* tetragonal Sr₂MgIr₃Sb₄ [P-4m2, No. 115], neutral Sr vacancy defect, 30-atom simulation cell, with respect to the elemental phases: HSE06 (remark: doubtful: it includes the strain energy of another functional's geometry) formation enthalpy 3.92 eV